## ZrHf3O8 (space group Pmmm), neutral Zr_Hf center (site 3 of 3), 24-atom cell, μ_i = μ_i(pure element)
AM05 results
defect formation energy: 0.33 eV

## TiMoS2Se2 (space group P3m1), neutral S_Se center (next to 3 Ti), 24-atom cell, μ_i = μ_i(pure element)
r²SCAN results
remark: doubtful: it includes the strain energy of another functional's geometry
defect formation energy: -0.38 eV

## SrB6 (space group Pm-3m), neutral V_Sr center, B-rich case, periodic cell with 56 atoms
PET-OMat-S+D3(BJ) (machine-learned potential) results
defect formation energy: 2.17 eV

## HfZrO4 (space group Pc), neutral V_Zr center, 24-atom cell, μ_i = μ_i(pure element)
GGA-PBE results
remark: doubtful
defect formation energy: 15.49 eV

## Hf3S2Se3Te (space group P3m1), neutral Li_i center, 36-atom cell, μ_i = μ_i(pure element)
PET-OMat-S (machine-learned potential) results
remark: doubtful: it includes the strain energy of another functional's geometry
defect formation energy: -1.41 eV

## CsSr2AsCl2 (space group P-6m2), neutral Sr_Cs center, 24-atom cell, μ_i = μ_i(pure element)
revTPSS results
remark: doubtful: it includes the strain energy of another functional's geometry
defect formation energy: 1.27 eV

## YSc2AlN4 (space group R3m), neutral O_i center, 32-atom cell, μ_i = μ_i(pure element)
GGA-PBEsol results
defect formation energy: 0.11 eV

## Ge3Si13 (space group Cm), neutral Ge vacancy (site 1 of 3), 32-atom cell, Si-rich
GGA-PBE results
defect formation energy: 3.39 eV

## SiO2 (space group P1), neutral Li_i center, Si-rich case, periodic cell with 24 atoms
revPBE results
remark: doubtful: it includes the strain energy of another functional's geometry
defect formation energy: 1.31 eV

## TiMoN2 (space group P-3m1), neutral Ti vacancy, 36-atom cell, from the pure elements
GGA-PBEsol results
defect formation energy: 4.35 eV

## InAlPSb (space group Pmm2), neutral Al_In center, 32-atom cell, μ_i = μ_i(pure element)
LDA results
remark: doubtful: it includes the strain energy of another functional's geometry
defect formation energy: -0.32 eV

## Li2S (space group Immm), neutral V_Li center, +3.6% biaxial (110) strain, 24-atom supercell, Li-rich conditions
GGA-PBEsol results
remark: doubtful: it includes the strain energy of another functional's geometry
defect formation energy: 3.43 eV

## In2GaAl2P5 (space group Cm), neutral V_Al center (site 2 of 2), 30-atom cell, μ_i = μ_i(pure element)
GGA-PBEsol results
remark: doubtful
defect formation energy: 4.90 eV

## WMoS2Se2 (space group P3m1), neutral V_Mo center (next to 3 S and 3 Se), 36-atom cell, μ_i = μ_i(pure element)
PBE+D3(BJ) results
defect formation energy: 5.79 eV

## InGaPAs (space group P3m1), neutral Ga-on-In antisite, 36-atom cell, from the pure elements
RPBE results
remark: doubtful: it includes the strain energy of another functional's geometry
defect formation energy: -0.69 eV

## AlN, neutral V_N center in a sheet, Al-rich case, periodic cell with 32 atoms
SevenNet-0 (machine-learned potential) results
defect formation energy: 2.78 eV

## W2MoSi6 (space group C2/m), neutral V_Si center (next to 3 Mo, 5 Si and 2 W), 27-atom cell, μ_i = μ_i(pure element)
PET-OMat-S (machine-learned potential) results
defect formation energy: 2.19 eV

## fcc Cu, neutral V_Cu center, 27-atom cell, μ_i = μ_i(pure element)
PBE+D3(BJ) results
remark: doubtful: it includes the strain energy of another functional's geometry
defect formation energy: 1.33 eV
expt.: Cu (fcc, Fm-3m): vacancy formation energy = 1.27 eV (quenching)

## Ga2Al2P3As (space group Pm), neutral As_i center, 32-atom cell, μ_i = μ_i(pure element)
PET-OMAD-S (machine-learned potential) results
defect formation energy: 3.39 eV

## Sn2GeSi (space group P3m1), neutral O_i center, 32-atom cell, μ_i = μ_i(pure element)
LDA results
remark: doubtful: it includes the strain energy of another functional's geometry
defect formation energy: -2.79 eV

## rutile SnO2 (space group P42/mnm), neutral Sn vacancy, 24-atom cell, O-rich
PBEsol+D3(BJ) results
remark: doubtful: it includes the strain energy of another functional's geometry
defect formation energy: 7.14 eV

## CuAgAl2Se4 (space group I-4), neutral V_Al center (site 1 of 2), 32-atom cell, μ_i = μ_i(pure element)
MACE-MPA-0+D3(BJ) (machine-learned potential) results
defect formation energy: 3.14 eV

## K5Te3 (space group I4/m), neutral Li_i center, K-rich case, periodic cell with 32 atoms
SevenNet-l3i5 (machine-learned potential) results
defect formation energy: -0.45 eV

## MgAgSb (space group I-4m2), neutral Ag_Mg center, referenced to the elemental phases, 24 atoms per supercell, biaxial ε_∥ = +1.2% in (001)
LDA results
remark: doubtful: it includes the strain energy of another functional's geometry
defect formation energy: 1.19 eV

## InAlPAs (space group Pmm2), neutral Al vacancy, 32-atom cell, from the pure elements
PW91 results
remark: doubtful: it includes the strain energy of another functional's geometry
defect formation energy: 4.41 eV

## Sr2CuO3 (space group Immm), neutral V_O center (next to 2 Cu), 30-atom cell, μ_i = μ_i(pure element)
r²SCAN results
remark: doubtful: it includes the strain energy of another functional's geometry
defect formation energy: 2.82 eV

## rhombohedral Sb, neutral H_i center, 32-atom cell, μ_i = μ_i(pure element)
TPSS results
remark: doubtful: it includes the strain energy of another functional's geometry
defect formation energy: 1.20 eV

## ScInO3 (space group R-3), neutral V_In center, 40-atom cell, μ_i = μ_i(pure element)
SevenNet-l3i5 (machine-learned potential) results
defect formation energy: 7.06 eV

## Ba3CaRu2O9 (space group P-3m1), neutral V_Ba center (site 2 of 2), 30-atom cell, μ_i = μ_i(pure element)
MACE-MPA-0 (machine-learned potential) results
defect formation energy: 6.74 eV

## In2ScGaO6 (space group R3), neutral In_i center, 40-atom cell, μ_i = μ_i(pure element)
MACE-MPA-0 (machine-learned potential) results
defect formation energy: 4.35 eV

## SnGe2 (space group P3m1), neutral V_Sn center (site 2 of 2), Ge-rich case, periodic cell with 24 atoms
GGA-PBEsol results
remark: doubtful: it includes the strain energy of another functional's geometry
defect formation energy: 2.75 eV

## TaMoS2Se2 (space group P3m1), neutral V_S center (next to 3 Ta), 24-atom cell, μ_i = μ_i(pure element)
PET-MAD-S 1.6 (machine-learned potential) results
remark: doubtful: it includes the strain energy of another functional's geometry
defect formation energy: 3.33 eV